First-principles data

Within r2SCAN+rVV10, UTi3S8 [C2/m] is found to have a cell volume per atom of 21.6 Å3/atom.
Ga₄SnS₇ [Pc] was studied in r2SCAN shifted to the HSE06 gap, where its direct absorption onset at α = 1 μm⁻¹ equals 3.59 eV, its calculated optical absorption onset relative to E_g equals 0.35 eV, its direct absorption onset at α = 10 μm⁻¹ equals 3.89 eV, its direct contribution to the absorption coefficient at 589 nm equals 0.00 per μm and its photovoltaic efficiency limit of a 0.5 μm film from direct optical transitions equals 0.9 %.